DFT results

Q: What does rev-vdW-DF2 give for CNH on the Si-terminated (110) surface of Mo$_3$Si?
A: The net QTAIM charge on the adsorbate is -0.24 e, the work-function difference between the surface with and without the adsorbate, one adsorbate per 1.35 nm² is -0.45 eV and the highest-frequency harmonic mode of the adsorbate is 3612 cm-1.

Q: What does rev-vdW-DF2 give for Ru(CH$_2$CHCHCH$_2$) on the (10-15) surface of ruthenium?
A: The net QTAIM charge on the adsorbate is -0.41 e, the work-function difference between the surface with and without the adsorbate, one adsorbate per 1.35 nm² is -0.48 eV and the highest-frequency harmonic mode of the adsorbate is 3059 cm-1.

Task: estimate the r2SCAN+rVV10 result for WCl$_6$ adsorbed on the hydroxylated monoclinic HfO$_2$ (-111) surface (2.3 terminal OH/nm² and 2.3 bridging OH/nm²) (non-dissociative adsorption, θ = 0.76 nm⁻²) (remark: at best metastable, as a reacted form is lower in r2SCAN+rVV10; a bond of the surface opens).
Answer: net atoms-in-molecules (Bader) charge on the adsorbate -0.37 e and adsorption-induced change in vacuum level, ΔE$_{vac}$ 0.49 eV

Q: What does r2SCAN+rVV10 give for MeSO3H adsorbed on bare Mo(110) (non-dissociative adsorption, θ = 0.89 nm⁻²) (remark: at best metastable, as a reacted form is lower in r2SCAN+rVV10)?
A: The net atoms-in-molecules (Bader) charge on the adsorbate is -0.17 e and the work function shift upon adsorption is -1.44 eV.

Q: What does rev-vdW-DF2 give for SiH$_3$SiHSiH$_3$ on the Si-terminated tetragonal MoSi$_2$(112) surface at an initial O coverage of 12.1 atoms/nm² (periodic surface cell of 1.24 square nanometres) (remark: the surface itself rearranges; the layer has a lower arrangement that the search missed; may include a further rebuilding of the surface)?
A: The net QTAIM charge on the adsorbate is 0.00 e, the adsorbate-induced work function change is -0.74 eV and the highest-frequency harmonic mode of the adsorbate is 2188 cm-1.

Task: estimate the r2SCAN+rVV10 result for AlMe3 adsorbed on bare Al(111) (coverage 0.91 per nm², intact) (remark: some Bader basins are ill defined).
Answer: net atoms-in-molecules (Bader) charge on the adsorbate -0.14 e

Q: What does rev-vdW-DF2 give for Al(CH$_3$)$_3$ adsorbed on the Al/Ni-terminated (110) surface of NiAl at an acetylacetonate precoverage of 1.2 nm⁻² (1.64 nm² cell, acac: acetylacetonate)?
A: The net QTAIM charge on the adsorbate is -0.17 e, the adsorbate-induced work function change is 0.13 eV and the highest-frequency harmonic mode of the adsorbate is 3009 cm-1.

Q: What does rev-vdW-DF2 give for AlF-precovered Rh(111) (11.9 AlF per nm²) with adsorbed N(CH$_3$)$_3$ (periodic surface cell of 1.01 square nanometres) (remark: the search may have missed a lower arrangement of the layer)?
A: The net QTAIM charge on the adsorbate is 0.04 e, the adsorbate-induced work function change is -0.24 eV and the highest-frequency harmonic mode of the adsorbate is 3018 cm-1.

Task: estimate the r2SCAN+rVV10 result for EtOH adsorbed on Si(100)-(2×1), with one H on each dimer atom (non-dissociative adsorption, θ = 0.85 nm⁻²).
Answer: net atoms-in-molecules (Bader) charge on the adsorbate -0.02 e and adsorption-induced change in vacuum level, ΔE$_{vac}$ -0.38 eV

Task: estimate the r2SCAN+rVV10 result for RuCpEt(CO)2 adsorbed on β-Si3N4(0001) with 6.0 NH2 and 6.0 NH per nm² (non-dissociative adsorption, θ = 0.67 nm⁻²).
Answer: net atoms-in-molecules (Bader) charge on the adsorbate -0.01 e and adsorption-induced change in vacuum level, ΔE$_{vac}$ 0.19 eV

Task: estimate the r2SCAN+rVV10 result for Ru(EtCp)2 adsorbed on diamond(100)-(2×1), with one H on each dimer atom (non-dissociative adsorption, θ = 0.99 nm⁻²).
Answer: net atoms-in-molecules (Bader) charge on the adsorbate -0.01 e and adsorption-induced change in vacuum level, ΔE$_{vac}$ -0.02 eV

Task: estimate the r2SCAN+rVV10 result for acetylacetone (enol) adsorbed on GaN(0001), with NH2 on three in four of the top Ga atoms and NH3 on the rest (coverage 0.95 per nm², intact) (remark: the slab has an unscreened polarization field).
Answer: net atoms-in-molecules (Bader) charge on the adsorbate -0.02 e and adsorption-induced change in vacuum level, ΔE$_{vac}$ -0.29 eV

Task: estimate the rev-vdW-DF2 result for SiH on the (111) surface of iridium.
Answer: net QTAIM charge on the adsorbate 1.17 e, work-function difference between the surface with and without the adsorbate, one adsorbate per 1.03 nm² -0.32 eV and highest-frequency harmonic mode of the adsorbate 2122 cm-1

Q: What does r2SCAN+rVV10 give for SiH$_2$I$_2$/hydroxylated α-Al$_2$O$_3$(0001), bridging OH density 15.3 nm⁻² (non-dissociative adsorption, θ = 0.73 nm⁻²)?
A: The net atoms-in-molecules (Bader) charge on the adsorbate is 0.08 e and the adsorption-induced change in vacuum level, ΔE$_{vac}$ is 1.47 eV.

Q: What does r2SCAN+rVV10 give for trimethylsiloxy-functionalized α-cristobalite SiO$_2$(101) (2.4 OSiMe3 and 2.4 OH per nm²) with adsorbed N$_2$ (non-dissociative adsorption, θ = 0.61 nm⁻²) (remark: one of several forms of this termination)?
A: The net atoms-in-molecules (Bader) charge on the adsorbate is 0.00 e and the adsorption-induced change in vacuum level, ΔE$_{vac}$ is -0.01 eV.

Task: estimate the r2SCAN+rVV10 result for NH$_3$ on O-precovered W(110) (half monolayer, threefold hollows, 2×1 periodicity) (non-dissociative adsorption, θ = 0.88 nm⁻²).
Answer: net atoms-in-molecules (Bader) charge on the adsorbate 0.13 e and work function shift upon adsorption -0.83 eV

Task: estimate the r2SCAN+rVV10 result for adsorbed SiCl$_2$ on the Si$_{0.5}$Ge$_{0.5}$(100)-2×1 surface with singly H-terminated dimers (one H per dimer atom) (non-dissociative adsorption, θ = 0.82 nm⁻²) (remark: one random arrangement of the alloy; at best metastable, as a reacted form is lower in r2SCAN+rVV10).
Answer: net atoms-in-molecules (Bader) charge on the adsorbate -0.05 e and adsorption-induced change in vacuum level, ΔE$_{vac}$ 0.28 eV

Task: estimate the r2SCAN+rVV10 result for MeSH adsorbed on bare Co(0001) (non-dissociative adsorption, θ = 1.19 nm⁻²) (remark: at best metastable, as a reacted form is lower in r2SCAN+rVV10).
Answer: net atoms-in-molecules (Bader) charge on the adsorbate -0.07 e, work function shift upon adsorption -1.29 eV and adsorbate magnetic moment, Hirshfeld spin analysis, magnitude 0.03 Bohr magnetons

Q: What does r2SCAN+rVV10 give for HCl on anatase TiO$_2$(101) fluorinated to 5.2 nm⁻² terminal F plus 5.2 nm⁻² bridging F (non-dissociative adsorption, θ = 0.86 nm⁻²)?
A: The net atoms-in-molecules (Bader) charge on the adsorbate is 0.02 e and the adsorption-induced change in vacuum level, ΔE$_{vac}$ is 0.09 eV.

Task: estimate the rev-vdW-DF2 result for adsorbed NHN on N/Ti-terminated TiN(100).
Answer: net QTAIM charge on the adsorbate -0.79 e, work-function difference between the surface with and without the adsorbate, one adsorbate per 1.07 nm² 0.28 eV and highest-frequency harmonic mode of the adsorbate 3123 cm-1

Task: estimate the rev-vdW-DF2 result for adsorbed Ta(NH)F$_3$ on ε-TaN(10-11) (N termination).
Answer: net QTAIM charge on the adsorbate -0.76 e, work-function difference between the surface with and without the adsorbate, one adsorbate per 1.12 nm² 0.68 eV and highest-frequency harmonic mode of the adsorbate 3310 cm-1

Task: estimate the r2SCAN+rVV10 result for MeOH adsorbed on a free monolayer of WS2 (non-dissociative adsorption, θ = 0.72 nm⁻²).
Answer: net atoms-in-molecules (Bader) charge on the adsorbate 0.00 e and adsorption-induced change in vacuum level, ΔE$_{vac}$ -0.19 eV

Q: What does r2SCAN+rVV10 give for SiMe3Cl adsorbed on bare hexagonal La2O3(0001) (non-dissociative adsorption, θ = 0.83 nm⁻²) (remark: at best metastable, as a reacted form is lower in r2SCAN+rVV10)?
A: The net atoms-in-molecules (Bader) charge on the adsorbate is -0.02 e and the adsorption-induced change in vacuum level, ΔE$_{vac}$ is -0.40 eV.

Q: What does rev-vdW-DF2 give for MoO(OH)Cl$_2$ on the Si-terminated (110) surface of Mo$_5$Si$_3$ (remark: a bond is so stretched that an adsorbate may be little more than its pieces; some starts fell apart, so it may be short-lived)?
A: The net QTAIM charge on the adsorbate is -1.91 e, the work-function difference between the surface with and without the adsorbate, one adsorbate per 1.01 nm² is 0.36 eV and the highest-frequency harmonic mode of the adsorbate is 3563 cm-1.